Q: What does r²SCAN+rVV10 give for TaF3 (space group Pm-3m)?
A: The density ρ is 5.64 g/cm^3, the energy relative to competing phases is 466 meV per atom, the cohesive energy is 5.39 eV/atom and the density of states at the Fermi level is 0.47 per eV per atom.

Task: estimate the r²SCAN result for AlSi₂As (space group #160).
Answer: density ρ 3.03 g/cm^3, energy relative to competing phases 98 meV per atom and cohesive energy 4.16 eV/atom

Q: What does r²SCAN give for Sc₃CoC₄ (space group #71)?
A: The density ρ is 4.55 g/cm^3, the cohesive energy is 6.43 eV/atom and the density of states at the Fermi level is 0.254 per eV per atom.

Task: estimate the r²SCAN+U result for Er₂Mo₂O₇ (space group #1).
Answer: density ρ 7.83 g/cm^3 and energy relative to competing phases 59 meV per atom